[BLYP] IrLa8RuZn6 (Cmmm) (remark: doubtful: it includes the strain energy of another functional's geometry): mixing enthalpy with respect to I4/mmm La4RuZn3 and I4/mmm La4IrZn3 = -0.682 meV atom⁻¹
[HLE17] Ba2SSe3Si (P2_1/m), P_Se defect (site 1 of 2), P doping level: 16.7%: M_tot per cell = 1 μ_B, largest local magnetic moment (spin contribution) = 0.410 μ_B
[DFT-PBEsol] FrLuS2, (11-20) slab, thickness: approx. 8 Å, indexing: ordered cell, substitution: Cs for outermost Fr: ionization potential (IP) = 4.24 eV
[hybrid DFT (HSE06)] NbRbS3 (Cm), As_S defect (site 3 of 4), 1/18 substitution: computed energy gap between occupied and unoccupied states = 1.136 eV, M_tot per cell = 1 μ_B, largest local magnetic moment (spin contribution) = 0.436 μ_B
[HSE06+D3] Lu3O12Sb3Te (P1): avg. distance from Lu to its 3 NNs = 2.228 Å
[DFT-PBEsol] Ir3Ti (P6_3/mmc): ΔHf = -0.67 eV per atom
[DFT (r2SCAN)] SrRh6GeAs3 (P-6m2), neutral As-on-Rh antisite (12-fold site), 33-atom cell: mean outward relaxation of the nearest neighbours around the defect = 0.044 Å, maximum host-atom displacement = 0.205 Å
[DD-RSH-CAM] MnF2 (Pbcn), Al substituting for Mn, 1 in 8 (remark: doubtful: the moment doesn't fit the electron count, so bands are partly filled on this k-mesh): computed widest gap in the density of states around EF = 6.684 eV, computed energy gap between occupied and unoccupied states = 0.000 eV, M_tot per cell = 5.25 μ_B, largest local magnetic moment (spin contribution) = 4.771 μ_B; vs observed: undoped MnF2 (phase not stated): band gap = 9.9 eV (polymorph uncertain)